Calculated properties

HgI in Pm-3m, at 0.5 GPa / DFT (LDA) (remark: doubtful: it includes the strain energy of another functional's geometry) / enthalpy relative to the I4/mmm structure: 231.8 meV/atom